GGA-PBE gives Hf5CN4 (I4/mmm) a lattice parameter a of 3.218 Å, a c-axis lattice parameter of 22.86 Å, a crystal density of 13.47 g/cm³, a nearest-neighbor distance averaged over all atoms of 2.271 Å, a shortest N nearest-neighbour distance of 2.271 Å and a largest N–ligand distance in the first coordination shell of 2.310 Å.